CdGe2I6 (C2/m) was studied in r2SCAN+rVV10, where its frequency of the lowest Γ-point optical mode (negative values denote imaginary frequencies) equals 37.09 cm^-1.

HgZn7S6Te2 (P3m1) (+1% biaxial strain in the (0001) plane) was studied in GW (G₀W₀@r2SCAN), where its computed minimum direct band gap equals 1.234 eV.